{"formula": "RbK4CuSb2", "sg": "R-3m", "xc": "r²SCAN+D4", "orientationally averaged effective hole mass (harmonic average) [m_e]": 0.939}
{"formula": "Ga6PSb3As2", "sg": "C2", "xc": "r²SCAN", "orientationally averaged effective hole mass (harmonic average) [m_e]": 0.078, "energy relative to the composition-weighted average of Ga6PAs5 and Ga6PSb5 in their C2 forms [meV/atom]": 33.26}
{"formula": "HfTeSe4", "sg": "C2/m", "case": "freestanding sheet, 2 layers", "xc": "rVV10", "orientationally averaged effective hole mass (harmonic average) [m_e]": 0.203}
{"formula": "Ge5Si", "sg": "P21", "xc": "r²SCAN", "orientationally averaged effective hole mass (harmonic average) [m_e]": 0.287}